Computed values

Cu3Te2(1 0 3) (P4mm, tetragonal) by r²SCAN → surface energy σ 0.2 J/m^2
cubic double perovskite AlNbO6Sr2 by an optimally tuned hybrid (PBE-based) → tuned short-range Hartree–Fock exchange fraction 25.5 %, ⟨r²⟩ − ⟨r⟩² of the Wannier function used for tuning 1.22 Å²
Th2CoC (Cmcm), (010) surface by RPBE → E_ad of N using RPBE -1.16 eV
BiLa4Pb2 (I-42d, tetragonal), hydrogen interstitial defect (H_{i}) by r2SCAN+rVV10 → binding energy E_b of one inserted H atom 0.69 eV, ΔV on adding one H atom 2.5 Å³, M_tot(host cell + one H atom) − M_tot(host cell) -1.1 μB